| crystal | case | functional | remark | result |
|---|---|---|---|---|
| gas-phase abstraction W((CH3)3CN)2(N(CH3)2)2 + OH → W(CH3C(CH2)(CH3)N)((CH3)3CN)(N(CH3)2)2 + H2O | - | transition-state theory with Eckart tunneling on ωB97M-V//ωB97X-D3(BJ) | not checked against measurements; overstated, as the saddle lies below the reactants | log₁₀ of the rate coefficient in cm³ molecule⁻¹ s⁻¹ at 100 °C in the high-pressure limit -12.3; log₁₀ of the rate coefficient in cm³ molecule⁻¹ s⁻¹ at 200 °C in the high-pressure limit -12.5; log₁₀ of the rate coefficient in cm³ molecule⁻¹ s⁻¹ at 300 °C in the high-pressure limit -12.6; log₁₀ of the rate coefficient in cm³ molecule⁻¹ s⁻¹ at 400 °C in the high-pressure limit -12.7 |
| homogeneous gas-phase protolytic reaction between Al(CH$_3$)$_2$Cl and PH$_3$ producing Al(CH$_3$)(PH$_2$)Cl and CH$_4$ | - | transition-state theory with Eckart tunneling on ωB97M-V//ωB97X-D3(BJ) | this method missed its lab check on rates | log₁₀ of the rate coefficient in cm³ molecule⁻¹ s⁻¹ at 100 °C in the high-pressure limit -28.4; log₁₀ of the rate coefficient in cm³ molecule⁻¹ s⁻¹ at 200 °C in the high-pressure limit -25.3; log₁₀ of the rate coefficient in cm³ molecule⁻¹ s⁻¹ at 300 °C in the high-pressure limit -23.2; log₁₀ of the rate coefficient in cm³ molecule⁻¹ s⁻¹ at 400 °C in the high-pressure limit -21.7 |
| homogeneous gas-phase protolytic reaction between InCl$_3$ and HBr producing InBrCl$_2$ and HCl | - | transition-state theory with Eckart tunneling on ωB97M-V//ωB97X-D3(BJ) | this method missed its lab check on rates; overstated, as the saddle lies below the reactants | log₁₀ of the rate coefficient in cm³ molecule⁻¹ s⁻¹ at 100 °C in the high-pressure limit -11.5; log₁₀ of the rate coefficient in cm³ molecule⁻¹ s⁻¹ at 200 °C in the high-pressure limit -11.8; log₁₀ of the rate coefficient in cm³ molecule⁻¹ s⁻¹ at 300 °C in the high-pressure limit -12.0; log₁₀ of the rate coefficient in cm³ molecule⁻¹ s⁻¹ at 400 °C in the high-pressure limit -12.1 |
| gas-phase ligand exchange Rh(EtCp)(chd) + Al(CH3)3 → Rh(CH3)(chd) + Al(EtCp)(CH3)2 | chd: 1,3-cyclohexadiene | transition-state theory with Eckart tunneling on PW6B95-D3(BJ)//ωB97X-D3(BJ) | not checked against measurements; in ωB97M-V at 300 °C it's limited by the products' separation, so only an upper bound | log₁₀ of the rate coefficient in cm³ molecule⁻¹ s⁻¹ at 100 °C in the high-pressure limit -33.0; log₁₀ of the rate coefficient in cm³ molecule⁻¹ s⁻¹ at 200 °C in the high-pressure limit -27.7; log₁₀ of the rate coefficient in cm³ molecule⁻¹ s⁻¹ at 300 °C in the high-pressure limit -24.2; log₁₀ of the rate coefficient in cm³ molecule⁻¹ s⁻¹ at 400 °C in the high-pressure limit -21.7 |
| gas-phase abstraction Rh(EtCp)(CO)2 + Br → Rh(cyclo[C(CHCH3)CHCHCHCH])(CO)2 + HBr | - | transition-state theory with Eckart tunneling on r²SCAN-D4//ωB97X-D3(BJ) | not checked against measurements; the pair may be trapped as a complex | log₁₀ of the rate coefficient in cm³ molecule⁻¹ s⁻¹ at 100 °C in the high-pressure limit -9.5; log₁₀ of the rate coefficient in cm³ molecule⁻¹ s⁻¹ at 200 °C in the high-pressure limit -9.5; log₁₀ of the rate coefficient in cm³ molecule⁻¹ s⁻¹ at 300 °C in the high-pressure limit -9.5; log₁₀ of the rate coefficient in cm³ molecule⁻¹ s⁻¹ at 400 °C in the high-pressure limit -9.5 |
| vapor-phase ligand metathesis of MoO$_2$I$_2$ with TiCl$_4$ giving MoO$_2$ClI and TiCl$_3$I | - | transition-state theory with Eckart tunneling on PW6B95-D3(BJ)//ωB97X-D3(BJ) | not checked against measurements | log₁₀ of the rate coefficient in cm³ molecule⁻¹ s⁻¹ at 100 °C in the high-pressure limit -18.4; log₁₀ of the rate coefficient in cm³ molecule⁻¹ s⁻¹ at 200 °C in the high-pressure limit -17.8; log₁₀ of the rate coefficient in cm³ molecule⁻¹ s⁻¹ at 300 °C in the high-pressure limit -17.4; log₁₀ of the rate coefficient in cm³ molecule⁻¹ s⁻¹ at 400 °C in the high-pressure limit -17.1 |
| the gas-phase protolysis ScCp2Cl + N2H4 → Sc(NH2NH)CpCl + CpH | - | transition-state theory with Eckart tunneling on ωB97M-V//ωB97X-D3(BJ) | this method missed its lab check on rates | log₁₀ of the rate coefficient in cm³ molecule⁻¹ s⁻¹ at 100 °C in the high-pressure limit -22.9; log₁₀ of the rate coefficient in cm³ molecule⁻¹ s⁻¹ at 200 °C in the high-pressure limit -21.2; log₁₀ of the rate coefficient in cm³ molecule⁻¹ s⁻¹ at 300 °C in the high-pressure limit -20.1; log₁₀ of the rate coefficient in cm³ molecule⁻¹ s⁻¹ at 400 °C in the high-pressure limit -19.3 |
| formation of Ga(CH$_3$CH)(C$_2$H$_5$)$_2$ and CH$_4$ from Ga(C$_2$H$_5$)$_3$ and CH$_3$ via gas-phase abstraction | - | transition-state theory with Eckart tunneling on PW6B95-D3(BJ)//ωB97X-D3(BJ) | - | log₁₀ of the rate coefficient in cm³ molecule⁻¹ s⁻¹ at 100 °C in the high-pressure limit -16.0; log₁₀ of the rate coefficient in cm³ molecule⁻¹ s⁻¹ at 200 °C in the high-pressure limit -15.3; log₁₀ of the rate coefficient in cm³ molecule⁻¹ s⁻¹ at 300 °C in the high-pressure limit -14.8; log₁₀ of the rate coefficient in cm³ molecule⁻¹ s⁻¹ at 400 °C in the high-pressure limit -14.5 |
| vapor-phase H$_2$S addition to MoO$_2$Br$_2$ producing MoO(OH)(SH)Br$_2$ | - | transition-state theory with Eckart tunneling on r²SCAN-D4//ωB97X-D3(BJ) | not checked against measurements; may be far slower at low pressure | log₁₀ of the rate coefficient in cm³ molecule⁻¹ s⁻¹ at 100 °C in the high-pressure limit -23.0; log₁₀ of the rate coefficient in cm³ molecule⁻¹ s⁻¹ at 200 °C in the high-pressure limit -21.1; log₁₀ of the rate coefficient in cm³ molecule⁻¹ s⁻¹ at 300 °C in the high-pressure limit -19.8; log₁₀ of the rate coefficient in cm³ molecule⁻¹ s⁻¹ at 400 °C in the high-pressure limit -18.9 |
| gas-phase protolysis ScCp3 + N2H4 → Sc(NH2NH)Cp2 + CpH | - | transition-state theory with Eckart tunneling on ωB97M-V//ωB97X-D3(BJ) | this method missed its lab check on rates | log₁₀ of the rate coefficient in cm³ molecule⁻¹ s⁻¹ at 100 °C in the high-pressure limit -15.5; log₁₀ of the rate coefficient in cm³ molecule⁻¹ s⁻¹ at 200 °C in the high-pressure limit -15.4; log₁₀ of the rate coefficient in cm³ molecule⁻¹ s⁻¹ at 300 °C in the high-pressure limit -15.2; log₁₀ of the rate coefficient in cm³ molecule⁻¹ s⁻¹ at 400 °C in the high-pressure limit -15.1 |
| vapor-phase ligand metathesis of TaI$_5$ with BCl$_3$ giving TaClI$_4$ and BCl$_2$I | - | transition-state theory with Eckart tunneling on r²SCAN-D4//ωB97X-D3(BJ) | not checked against measurements | log₁₀ of the rate coefficient in cm³ molecule⁻¹ s⁻¹ at 100 °C in the high-pressure limit -18.5; log₁₀ of the rate coefficient in cm³ molecule⁻¹ s⁻¹ at 200 °C in the high-pressure limit -17.7; log₁₀ of the rate coefficient in cm³ molecule⁻¹ s⁻¹ at 300 °C in the high-pressure limit -17.2; log₁₀ of the rate coefficient in cm³ molecule⁻¹ s⁻¹ at 400 °C in the high-pressure limit -16.9 |
| formation of RhH(Me-amd)Br(CO)$_2$ from Rh(Me-amd)(CO)$_2$ and HBr by gas-phase oxidative addition | Me-amd: N,N'-dimethylacetamidinate | transition-state theory with Eckart tunneling on PBE0-D3(BJ)//ωB97X-D3(BJ) | the same calculation in ωB97M-V missed its lab check on rates; may be far slower at low pressure | log₁₀ of the rate coefficient in cm³ molecule⁻¹ s⁻¹ at 100 °C in the high-pressure limit -18.1; log₁₀ of the rate coefficient in cm³ molecule⁻¹ s⁻¹ at 200 °C in the high-pressure limit -17.2; log₁₀ of the rate coefficient in cm³ molecule⁻¹ s⁻¹ at 300 °C in the high-pressure limit -16.5; log₁₀ of the rate coefficient in cm³ molecule⁻¹ s⁻¹ at 400 °C in the high-pressure limit -16.1 |
| reaction TaI$_5$(g) + SiHCl$_3$(g) → Ta(SiCl$_3$)I$_4$(g) + HI(g) | - | transition-state theory with Eckart tunneling on PW6B95-D3(BJ)//ωB97X-D3(BJ) | not checked against measurements | log₁₀ of the rate coefficient in cm³ molecule⁻¹ s⁻¹ at 100 °C in the high-pressure limit -29.6; log₁₀ of the rate coefficient in cm³ molecule⁻¹ s⁻¹ at 200 °C in the high-pressure limit -26.8; log₁₀ of the rate coefficient in cm³ molecule⁻¹ s⁻¹ at 300 °C in the high-pressure limit -24.9; log₁₀ of the rate coefficient in cm³ molecule⁻¹ s⁻¹ at 400 °C in the high-pressure limit -23.5 |
| gas-phase abstraction Ir(EtCp)(CO)2 + O → Ir(cyclo[C(CHCH3)CHCHCHCH])(CO)2 + OH | - | transition-state theory with Eckart tunneling on PBE0-D3(BJ)//ωB97X-D3(BJ) | not checked against measurements; overstated, as the saddle lies below the reactants | log₁₀ of the rate coefficient in cm³ molecule⁻¹ s⁻¹ at 100 °C in the high-pressure limit -9.2; log₁₀ of the rate coefficient in cm³ molecule⁻¹ s⁻¹ at 200 °C in the high-pressure limit -9.2; log₁₀ of the rate coefficient in cm³ molecule⁻¹ s⁻¹ at 300 °C in the high-pressure limit -9.3; log₁₀ of the rate coefficient in cm³ molecule⁻¹ s⁻¹ at 400 °C in the high-pressure limit -9.4 |
| gas-phase protolysis Ni(dmap)2 + CH3OH → Ni(CH3O)(dmap) + Hdmap | Hdmap: 1-dimethylamino-2-propanol, dmap: 1-dimethylamino-2-propoxide | transition-state theory with Eckart tunneling on PBE0-D3(BJ)//ωB97X-D3(BJ) (ωB97X-V for some structures) | the same calculation in ωB97M-V missed its lab check on rates; in ωB97M-V at 300 °C it's limited by the products' separation, so only an upper bound; needs a change of spin, so may be far slower; another path, which needs no crossing of spins, may set the rate; overstated, as the saddle lies below the reactants | log10 of the triplet-channel high-pressure limiting rate coefficient in cm³ molecule⁻¹ s⁻¹ at 100 °C -16.0; log10 of the triplet-channel high-pressure limiting rate coefficient in cm³ molecule⁻¹ s⁻¹ at 200 °C -13.8; log10 of the triplet-channel high-pressure limiting rate coefficient in cm³ molecule⁻¹ s⁻¹ at 300 °C -12.4; log10 of the triplet-channel high-pressure limiting rate coefficient in cm³ molecule⁻¹ s⁻¹ at 400 °C -11.5 |
| gas-phase ligand exchange MoHCp(CO)3 + SiH3N(CH3)2 → Mo(N(CH3)2)Cp(CO)3 + SiH4 | - | transition-state theory with Eckart tunneling on ωB97M-V//ωB97X-D3(BJ) | not checked against measurements; part of the path wasn't followed, so the barrier may be higher | log₁₀ of the rate coefficient in cm³ molecule⁻¹ s⁻¹ at 100 °C in the high-pressure limit -51.3; log₁₀ of the rate coefficient in cm³ molecule⁻¹ s⁻¹ at 200 °C in the high-pressure limit -43.9; log₁₀ of the rate coefficient in cm³ molecule⁻¹ s⁻¹ at 300 °C in the high-pressure limit -39.1; log₁₀ of the rate coefficient in cm³ molecule⁻¹ s⁻¹ at 400 °C in the high-pressure limit -35.6 |
| formation of Sn(GeH$_2$CH$_3$)(CH$_3$)$_3$ from Sn(CH$_3$)$_4$ and GeH$_2$ via gas-phase insertion | - | transition-state theory with Eckart tunneling on CCSD(T)//ωB97X-D3(BJ) | the same calculation in ωB97M-V missed its lab check on rates; may be far slower at low pressure; its basis overbinds saddles with such heavy atoms, so the barrier is probably too low | log₁₀ of the rate coefficient in cm³ molecule⁻¹ s⁻¹ at 100 °C in the high-pressure limit -14.8; log₁₀ of the rate coefficient in cm³ molecule⁻¹ s⁻¹ at 200 °C in the high-pressure limit -14.6; log₁₀ of the rate coefficient in cm³ molecule⁻¹ s⁻¹ at 300 °C in the high-pressure limit -14.4; log₁₀ of the rate coefficient in cm³ molecule⁻¹ s⁻¹ at 400 °C in the high-pressure limit -14.2 |
| gas-phase ligand exchange Rh(Me-amd)(CO)2 + SiH2Cl2 → RhCl(CO)2 + SiH2ClN(C(CH3)(NCH3))(CH3) | Me-amd: N,N'-dimethylacetamidinate | transition-state theory with Eckart tunneling on r²SCAN-D4//ωB97X-D3(BJ) | not checked against measurements; a lower saddle may exist | log₁₀ of the rate coefficient in cm³ molecule⁻¹ s⁻¹ at 100 °C in the high-pressure limit -21.4; log₁₀ of the rate coefficient in cm³ molecule⁻¹ s⁻¹ at 200 °C in the high-pressure limit -20.3; log₁₀ of the rate coefficient in cm³ molecule⁻¹ s⁻¹ at 300 °C in the high-pressure limit -19.6; log₁₀ of the rate coefficient in cm³ molecule⁻¹ s⁻¹ at 400 °C in the high-pressure limit -19.1 |
| gas-phase ligand exchange MoO2(acac)2 + BH3 → MoH(O)2(acac) + BH2OC(CH3)(CHC(CH3)(O)) | acac: acetylacetonate | transition-state theory with Eckart tunneling on PBE0-D3(BJ)//ωB97X-D3(BJ) (ωB97X-V for some structures) | not checked against measurements; overstated, as the saddle lies below the reactants | log₁₀ of the rate coefficient in cm³ molecule⁻¹ s⁻¹ at 100 °C in the high-pressure limit -12.8; log₁₀ of the rate coefficient in cm³ molecule⁻¹ s⁻¹ at 200 °C in the high-pressure limit -12.9; log₁₀ of the rate coefficient in cm³ molecule⁻¹ s⁻¹ at 300 °C in the high-pressure limit -13.0; log₁₀ of the rate coefficient in cm³ molecule⁻¹ s⁻¹ at 400 °C in the high-pressure limit -13.1 |
| the gas-phase protolysis SiHCl3 + (CH3)3CNH2 → SiHCl2NHC(CH3)3 + HCl | - | transition-state theory with Eckart tunneling on PBE0-D3(BJ)//ωB97X-D3(BJ) | the same calculation in ωB97M-V missed its lab check on rates | log₁₀ of the rate coefficient in cm³ molecule⁻¹ s⁻¹ at 100 °C in the high-pressure limit -18.8; log₁₀ of the rate coefficient in cm³ molecule⁻¹ s⁻¹ at 200 °C in the high-pressure limit -18.1; log₁₀ of the rate coefficient in cm³ molecule⁻¹ s⁻¹ at 300 °C in the high-pressure limit -17.7; log₁₀ of the rate coefficient in cm³ molecule⁻¹ s⁻¹ at 400 °C in the high-pressure limit -17.4 |
| the gas-phase protolysis TaClF4 + HCl → TaCl2F3 + HF | - | transition-state theory with Eckart tunneling on PBE0-D3(BJ)//ωB97X-D3(BJ) | the same calculation in ωB97M-V missed its lab check on rates | log₁₀ of the rate coefficient in cm³ molecule⁻¹ s⁻¹ at 100 °C in the high-pressure limit -16.1; log₁₀ of the rate coefficient in cm³ molecule⁻¹ s⁻¹ at 200 °C in the high-pressure limit -15.5; log₁₀ of the rate coefficient in cm³ molecule⁻¹ s⁻¹ at 300 °C in the high-pressure limit -15.1; log₁₀ of the rate coefficient in cm³ molecule⁻¹ s⁻¹ at 400 °C in the high-pressure limit -14.8 |
| vapor-phase ligand metathesis of SnHCl$_3$ with SiH$_4$ giving SnH$_2$Cl$_2$ and SiH$_3$Cl | - | transition-state theory with Eckart tunneling on PW6B95-D3(BJ)//ωB97X-D3(BJ) | not checked against measurements | log₁₀ of the rate coefficient in cm³ molecule⁻¹ s⁻¹ at 100 °C in the high-pressure limit -31.8; log₁₀ of the rate coefficient in cm³ molecule⁻¹ s⁻¹ at 200 °C in the high-pressure limit -27.8; log₁₀ of the rate coefficient in cm³ molecule⁻¹ s⁻¹ at 300 °C in the high-pressure limit -25.2; log₁₀ of the rate coefficient in cm³ molecule⁻¹ s⁻¹ at 400 °C in the high-pressure limit -23.3 |
| vapor-phase ligand metathesis of TaH(CH$_3$)$_2$Cl$_2$ with SiH$_4$ giving TaH$_2$(CH$_3$)Cl$_2$ and SiH$_3$CH$_3$ | - | transition-state theory with Eckart tunneling on CCSD(T)//ωB97X-D3(BJ) | not checked against measurements; its basis overbinds saddles with such heavy atoms, so the barrier is probably too low | log₁₀ of the rate coefficient in cm³ molecule⁻¹ s⁻¹ at 100 °C in the high-pressure limit -27.5; log₁₀ of the rate coefficient in cm³ molecule⁻¹ s⁻¹ at 200 °C in the high-pressure limit -24.7; log₁₀ of the rate coefficient in cm³ molecule⁻¹ s⁻¹ at 300 °C in the high-pressure limit -22.9; log₁₀ of the rate coefficient in cm³ molecule⁻¹ s⁻¹ at 400 °C in the high-pressure limit -21.6 |
| O-atom transfer Ir(CH$_2$CHCH$_2$)(CO)$_3$(g) + N$_2$O(g) → IrO(CH$_2$CHCH$_2$)(CO)$_3$(g) + N$_2$(g) | - | transition-state theory with Eckart tunneling on ωB97M-V//ωB97X-D3(BJ) | this method missed its lab check on rates; the pair may be trapped as a complex; a far lower saddle may exist | log₁₀ of the rate coefficient in cm³ molecule⁻¹ s⁻¹ at 100 °C in the high-pressure limit -38.1; log₁₀ of the rate coefficient in cm³ molecule⁻¹ s⁻¹ at 200 °C in the high-pressure limit -32.7; log₁₀ of the rate coefficient in cm³ molecule⁻¹ s⁻¹ at 300 °C in the high-pressure limit -29.2; log₁₀ of the rate coefficient in cm³ molecule⁻¹ s⁻¹ at 400 °C in the high-pressure limit -26.7 |